We ran HSE06 on r2SCAN geometries on S on P's site at the P core of the 30° Shockley partial in InP (F-43m) (Burgers vector 1/6⟨112⟩, line along ⟨110⟩, glide plane (111), core structure: glide set, with its core atoms paired along the line, one defect per 16.7 Å of line) (remark: not checked against measurements) and found that its lowest-formation-energy charge state in the dislocation core, EF at midgap is 1 e and its stable q (bulk site, EF − EV = Eg/2) is 1 e. We ran HSE06 on r2SCAN geometries on interstitial F at the As core of the Lomer edge dislocation in gallium arsenide (GaAs) (F-43m) (Burgers vector 1/2⟨110⟩, line along ⟨110⟩, glide plane (001), core structure: 5/7 ring, one defect per 16.0 Å of line) (remark: not checked against measurements; the crystal between the cell's cores is strongly sheared) and found that its lowest-formation-energy charge state in the dislocation core, EF − EV = 47% of Eg is -1 e, its stable q (bulk site, EF 47% of the way from VBM to CBM) is -1 e and its Fermi level above the bulk VBM at which the defect in the bulk changes between charge states +1 and -1 is 0.23 eV. We ran HSE06 on r2SCAN geometries on Cu on Ga's site at the Ga core of the 30° Shockley partial in gallium phosphide (GaP) (F-43m) (Burgers vector 1/6⟨112⟩, line along ⟨110⟩, glide plane (111), core structure: glide set, with its core atoms paired along the line, one defect per 15.4 Å of line) (remark: not checked against measurements) and found that its lowest-formation-energy charge state in the dislocation core, EF at midgap is 0.00 e, its stable q (bulk site, EF − EV = Eg/2) is -2 e, its ε(0/-2) − E_VBM,bulk at the core is 1.64 eV, its Fermi level above the bulk VBM at which the defect in the bulk changes between charge states 0 and -1 is 0.22 eV and its Fermi level above the bulk VBM at which the defect in the bulk changes between charge states -1 and -2 is 0.80 eV. We ran HSE06 on r2SCAN geometries on Cr on Si's site at the Si core of the basal 30° Shockley partial in SiC (P6_3mc) (4H polytype, Burgers vector 1/3⟨1-100⟩, line along ⟨11-20⟩, glide plane (0001), core structure: glide set, with its core atoms paired along the line, one defect per 12.3 Å of line) (remark: not checked against measurements) and found that its lowest-formation-energy charge state in the dislocation core, EF at midgap is 0.00 e, its stable q (bulk site, EF − EV = Eg/2) is 0.00 e, its ε(+1/0) − E_VBM,bulk at the core is 0.98 eV, its ε(0/-1) − E_VBM,bulk at the core is 1.82 eV, its Fermi level above the bulk VBM at which the defect in the bulk changes between charge states +1 and 0 is 0.01 eV and its Fermi level above the bulk VBM at which the defect in the bulk changes between charge states 0 and -1 is 2.36 eV. We ran HSE06 on r2SCAN geometries on interstitial Fe at the 30° Shockley partial in Ge (Fd-3m) (Burgers vector 1/6⟨112⟩, line along ⟨110⟩, glide plane (111), core structure: glide set, with its core atoms paired along the line, one defect per 16.1 Å of line) (remark: not checked against measurements; an electronic state is unsure) and found that its lowest-formation-energy charge state in the dislocation core, EF at midgap is -1 e, its stable q (bulk site, EF − EV = Eg/2) is 1 e and its ε(+1/-1) − E_VBM,bulk at the core is 0.28 eV. We ran HSE06 on r2SCAN geometries on interstitial Zn at the Ga core of the 30° Shockley partial in GaSb (F-43m) (Burgers vector 1/6⟨112⟩, line along ⟨110⟩, glide plane (111), core structure: glide set, with its core atoms paired along the line, one defect per 17.3 Å of line) (remark: not checked against measurements; an electronic state is unsure) and found that its lowest-formation-energy charge state in the dislocation core, EF at midgap is 0.00 e, its stable q (bulk site, EF − EV = Eg/2) is 0.00 e, its ε(+2/0) − E_VBM,bulk at the core is 0.23 eV and its Fermi level above the bulk VBM at which the defect in the bulk changes between charge states +2 and 0 is 0.02 eV.